YTiAl [No. 129] (in the YHfAl lattice) was studied in optB88-vdW, where its theoretical band gap equals 0.0 eV.